Calculated properties

melt-quenched amorphous Si0.54N0.46 (density 2.725 g/cm³) by r²SCAN+rVV10 (remark: a learned potential made the glass; this method failed its lab check; its conductivities tend to be low) -> vibrational thermal conductivity at 100 K in the Allen–Feldman model 0.458 W/m·K, vibrational thermal conductivity at 150 K in the Allen–Feldman model 0.706 W/m·K, vibrational thermal conductivity at 200 K in the Allen–Feldman model 0.880 W/m·K, vibrational thermal conductivity at 250 K in the Allen–Feldman model 1.00 W/m·K, vibrational thermal conductivity at 400 K in the Allen–Feldman model 1.20 W/m·K, vibrational thermal conductivity at 500 K in the Allen–Feldman model 1.26 W/m·K